| Crystal | Space group | System | Method | Remark | Calculated E_gap [eV] |
|---|---|---|---|---|---|
| Ag2HgSiS2Se2 | C2 | - | B3LYP+SOC | - | 1.34 |
| InAlPAs | Pmm2 | uniaxial [001] strain of +1.5% | evGW0@r²SCAN | - | 1.71 |
| Ti4ZrN4 | I4/m | (001) biaxial strain, ε_∥ = -4.5%, ε_⊥ = 0 | r²SCAN-L | - | 0.00 |
| MgHg2MnTe4 | P-4m2 | - | HISS | not the ground state | 1.36 |
| RbK2LaI6 | R3 | - | M05 | - | 5.72 |
| YNb2Ru3 | P4/mmm | - | LDA (VWN) | - | 0.00 |
| GeSb2S4 | R-3m | (0001) biaxial strain, ε_∥ = -3%, ε_⊥ = 0 | rVV10 | - | 0.34 |
| ScMo5 | C2/m | P = 3 GPa | HSE06 | - | 0.00 |